Simulation summary

At the harmonic transition-state theory on RPBE//rev-vdW-DF2 level, the reaction Mo((CH3)3CN)2(N(CH3)2)2* → Mo(CH3C(CH2)(CH3)N)((CH3)3CN)(N(CH3)2)2* + H* on Mo(110) precovered with 1.1 (CH3)3CN per nm² (periodic surface cell of 1.75 square nanometres) (remark: may be too fast, as any rise to the separated fragments isn't counted) shows a log10 of the reaction probability per collision from the gas (300 °C, if the layer doesn't block it) of -23.9. According to harmonic transition-state theory on optB88-vdW//rev-vdW-DF2, H2O* dissociation to OH* and H* on the Ru(0001) surface with 1.9 preadsorbed EtCp ligands per nm² (periodic surface cell of 1.59 square nanometres) (remark: the same calculation in rev-vdW-DF2 missed its lab check on clean surfaces' barriers; any barrier to entering the layer is left out) has a log10 of the reaction probability per collision from the gas (300 °C, if the layer doesn't block it) of -2.8.